DFT results

Q: What does r2SCAN meta-GGA give for CrB-type SrGe (Cmcm)?
A: The formation energy per atom is -0.72 eV atom⁻¹.

Q: What does r2SCAN meta-GGA give for InGa6TcSi8O28 (#1)?
A: The formation energy per atom is -2.49 eV atom⁻¹.

Q: What does r2SCAN meta-GGA give for SnIrI5 (#76) (spin polarisation off)?
A: The formation energy per atom is -0.32 eV atom⁻¹.

Task: estimate the r2SCAN+rVV10 result for VSiSe3 (#148).
Answer: formation energy per atom -0.72 eV atom⁻¹

Q: What does r2SCAN meta-GGA give for Li8Te3S (I4/mmm)?
A: The formation energy per atom is -1.25 eV atom⁻¹.

Task: estimate the r2SCAN meta-GGA result for Cs2KSc9Hf6N18 (#162).
Answer: formation energy per atom -1.84 eV atom⁻¹

Q: What does r2SCAN meta-GGA give for Ba2ErNbO6 (I4/m)?
A: The formation energy per atom is -3.43 eV atom⁻¹.

Q: What does r2SCAN meta-GGA give for La4Si2O7Se3 (#141)?
A: The formation energy per atom is -3.16 eV atom⁻¹.